Computed values

We ran Boltzmann equation in r2SCAN+U on Li4Co3Fe(PO4)4 (space group Pm) (remark: without scattering by spins) and found that its ratio of maximum to minimum directional lattice thermal conductivity at room temperature from the Boltzmann transport equation with r2SCAN+U is 1.45, its smallest eigenvalue of the κ_lat tensor (r2SCAN+U, T = 300 K) is 2.38 W/mK and its r2SCAN+U BTE lattice thermal conductivity κ_lat at room temperature, averaged over x, y and z is 2.95 W/mK.
When MgMo₂O₄ (space group #227) is calculated with Boltzmann equation in r2SCAN+U (remark: without scattering by spins), the ratio of maximum to minimum directional lattice thermal conductivity at room temperature from the Boltzmann transport equation with r2SCAN+U is 1.00, the r2SCAN+U BTE phonon thermal conductivity κ_ph in the direction of poorest heat conduction at room temperature is 30.11 W/mK, the r2SCAN+U BTE lattice thermal conductivity κ_lat at room temperature, averaged over x, y and z is 30.11 W/mK and the orientationally averaged lattice contribution to the thermal conductivity for a crystallite size of 20 nm at room temperature (DFT+U, r2SCAN functional) is 5.99 W/mK.
We ran Boltzmann equation in r2SCAN+U on SrZnFe(PO₄)₂ (space group #2) (remark: without scattering by spins) and found that its ratio of maximum to minimum directional lattice thermal conductivity at room temperature from the Boltzmann transport equation with r2SCAN+U is 1.28, its smallest eigenvalue of the κ_lat tensor (r2SCAN+U, T = 300 K) is 2.01 W/mK and its r2SCAN+U BTE lattice thermal conductivity κ_lat at room temperature, averaged over x, y and z is 2.32 W/mK.
We ran Boltzmann equation in r2SCAN+U on BaMn₂O(PO₄)₂ (space group #5) (remark: without scattering by spins) and found that its ratio of maximum to minimum directional lattice thermal conductivity at room temperature from the Boltzmann transport equation with r2SCAN+U is 3.65, its r2SCAN+U BTE phonon thermal conductivity κ_ph in the direction of poorest heat conduction at room temperature is 1.14 W/mK and its average lattice thermal conductivity at room temperature (r2SCAN+U) is 2.67 W/mK.